The (100) surface of FeNiGeSi in P21 (4.5 Å film) was studied in DFT-PBE (remark: doubtful), where its E_vac − E_CBM equals 4.7 eV. The (100) face of hafnium germanate in Cmmm (9.7 Å thick film) was studied in DFT (LDA), where its E_vac − E_CBM equals 7.3 eV.